Computed values

formula & symmetry & system & theory & result \\
\hline
Tm$_{2}$Ni$_{4}$ZnIn intermetallic & Pmm2, #25 & (0 0 1) slab & learned potential, on a structure that it relaxed and DFT didn't & hydrogen adsorption energy predicted by a machine-learning interatomic potential on a structure optimised by the potential rather than by DFT -0.45 eV; nitrogen adsorption energy predicted by a machine-learning interatomic potential on a structure optimised by the potential rather than by DFT -0.59 eV; E$_{ads}$(H) − E$_{ads}$(N) from an MLIP (MLIP-relaxed structure, no DFT relaxation) 0.14 eV \\
ErFe2B2 & I4/mmm & (001) surface & learned potential, on a structure that it relaxed and DFT didn't & hydrogen adsorption energy predicted by a machine-learning interatomic potential on a structure optimised by the potential rather than by DFT -0.73 eV; nitrogen adsorption energy predicted by a machine-learning interatomic potential on a structure optimised by the potential rather than by DFT -1.13 eV; E$_{ads}$(H) − E$_{ads}$(N) from an MLIP (MLIP-relaxed structure, no DFT relaxation) 0.40 eV \\
L21 ScCu$_{2}$Ga & - & (1 1 0) slab & learned potential, on a structure that it relaxed and DFT didn't & hydrogen adsorption energy predicted by a machine-learning interatomic potential on a structure optimised by the potential rather than by DFT -0.90 eV; E$_{ads}$ of CH$_{3}$ (MLIP energy and geometry, no DFT relaxation) -0.12 eV; adsorption energy difference (H minus CH$_{3}$) from a machine-learning interatomic potential at its own optimized geometry without DFT reoptimization -0.78 eV \\
lanthanum copper phosphide LaCu$_{2}$P$_{2}$ & P4/nmm, #129 & (1 0 0) slab & learned potential, on a structure that it relaxed and DFT didn't & hydrogen adsorption energy predicted by a machine-learning interatomic potential on a structure optimised by the potential rather than by DFT -0.40 eV; E$_{ads}$ of CH$_{3}$ (MLIP energy and geometry, no DFT relaxation) 0.43 eV; adsorption energy difference (H minus CH$_{3}$) from a machine-learning interatomic potential at its own optimized geometry without DFT reoptimization -0.83 eV \\
NdNiAl2 & Cmcm & (010) surface & learned potential, on a structure that it relaxed and DFT didn't & hydrogen adsorption energy predicted by a machine-learning interatomic potential on a structure optimised by the potential rather than by DFT -0.71 eV; nitrogen adsorption energy predicted by a machine-learning interatomic potential on a structure optimised by the potential rather than by DFT -1.84 eV; E$_{ads}$(H) − E$_{ads}$(N) from an MLIP (MLIP-relaxed structure, no DFT relaxation) 1.13 eV \\
NiCu3Zn & Cmmm & (151) surface & learned potential, on a structure that it relaxed and DFT didn't & hydrogen adsorption energy predicted by a machine-learning interatomic potential on a structure optimised by the potential rather than by DFT -0.52 eV; E$_{ads}$ of CH$_{3}$ (MLIP energy and geometry, no DFT relaxation) 0.60 eV; adsorption energy difference (H minus CH$_{3}$) from a machine-learning interatomic potential at its own optimized geometry without DFT reoptimization -1.12 eV \\
FeB-type LaCu & - & (1 0 1) slab & learned potential, on a structure that it relaxed and DFT didn't & hydrogen adsorption energy predicted by a machine-learning interatomic potential on a structure optimised by the potential rather than by DFT -0.69 eV; nitrogen adsorption energy predicted by a machine-learning interatomic potential on a structure optimised by the potential rather than by DFT -2.21 eV; oxygen adsorption energy predicted by a machine-learning interatomic potential on a structure optimised by the potential rather than by DFT -2.76 eV \\
Tb3Ni4Cd2 & Immm & (001) surface & learned potential, on a structure that it relaxed and DFT didn't & hydrogen adsorption energy predicted by a machine-learning interatomic potential on a structure optimised by the potential rather than by DFT -0.12 eV; E$_{ads}$ of CH$_{3}$ (MLIP energy and geometry, no DFT relaxation) 1.07 eV; adsorption energy difference (H minus CH$_{3}$) from a machine-learning interatomic potential at its own optimized geometry without DFT reoptimization -1.19 eV \\
alpha-FeSi$_{2}$ & - & (0 0 1) slab & learned potential, on a structure that it relaxed and DFT didn't & hydrogen adsorption energy predicted by a machine-learning interatomic potential on a structure optimised by the potential rather than by DFT -0.76 eV; E$_{ads}$ of CH$_{3}$ (MLIP energy and geometry, no DFT relaxation) -0.50 eV; adsorption energy difference (H minus CH$_{3}$) from a machine-learning interatomic potential at its own optimized geometry without DFT reoptimization -0.26 eV \\
vanadium molybdenum sulfide VMo$_{2}$S$_{4}$ & C2/m, #12 & (0 0 1) slab & learned potential, on a structure that it relaxed and DFT didn't & hydrogen adsorption energy predicted by a machine-learning interatomic potential on a structure optimised by the potential rather than by DFT -0.31 eV; sulfur adsorption energy predicted by a machine-learning interatomic potential on a structure optimised by the potential rather than by DFT -1.47 eV; E$_{ads}$(H) − E$_{ads}$(S) from an MLIP (MLIP-relaxed structure, no DFT relaxation) 1.16 eV \\
FeN & F-43m & (110) surface & learned potential, on a structure that it relaxed and DFT didn't & hydrogen adsorption energy predicted by a machine-learning interatomic potential on a structure optimised by the potential rather than by DFT -0.88 eV; oxygen adsorption energy predicted by a machine-learning interatomic potential on a structure optimised by the potential rather than by DFT 1.16 eV; E$_{ads}$(H) − E$_{ads}$(O) from an MLIP (MLIP-relaxed structure, no DFT relaxation) -2.04 eV \\
hafnium niobium carbide HfNbC$_{2}$ & P4/mmm, #123 & (1 1 0) slab & learned potential, on a structure that it relaxed and DFT didn't & hydrogen adsorption energy predicted by a machine-learning interatomic potential on a structure optimised by the potential rather than by DFT 0.05 eV \\
Ti$_{2}$NbMo$_{2}$Cu$_{3}$ intermetallic & P4/mmm, #123 & (0 0 1) slab & learned potential, on a structure that it relaxed and DFT didn't & hydrogen adsorption energy predicted by a machine-learning interatomic potential on a structure optimised by the potential rather than by DFT -0.53 eV; E$_{ads}$ of CH$_{3}$ (MLIP energy and geometry, no DFT relaxation) 0.68 eV; adsorption energy difference (H minus CH$_{3}$) from a machine-learning interatomic potential at its own optimized geometry without DFT reoptimization -1.20 eV \\
LaNiP & I41md & (112) surface & learned potential, on a structure that it relaxed and DFT didn't & hydrogen adsorption energy predicted by a machine-learning interatomic potential on a structure optimised by the potential rather than by DFT -0.84 eV; nitrogen adsorption energy predicted by a machine-learning interatomic potential on a structure optimised by the potential rather than by DFT -0.39 eV; E$_{ads}$(H) − E$_{ads}$(N) from an MLIP (MLIP-relaxed structure, no DFT relaxation) -0.45 eV \\
YRu2P2 & I4/mmm & (001) surface & learned potential, on a structure that it relaxed and DFT didn't & hydrogen adsorption energy predicted by a machine-learning interatomic potential on a structure optimised by the potential rather than by DFT -0.47 eV; E$_{ads}$ of CH$_{3}$ (MLIP energy and geometry, no DFT relaxation) 0.17 eV; adsorption energy difference (H minus CH$_{3}$) from a machine-learning interatomic potential at its own optimized geometry without DFT reoptimization -0.65 eV \\
zirconium copper arsenide ZrCuAs$_{2}$ & P4/nmm, #129 & (1 1 2) slab & learned potential, on a structure that it relaxed and DFT didn't & hydrogen adsorption energy predicted by a machine-learning interatomic potential on a structure optimised by the potential rather than by DFT -0.71 eV; E$_{ads}$ of CH$_{3}$ (MLIP energy and geometry, no DFT relaxation) 0.23 eV; adsorption energy difference (H minus CH$_{3}$) from a machine-learning interatomic potential at its own optimized geometry without DFT reoptimization -0.94 eV \\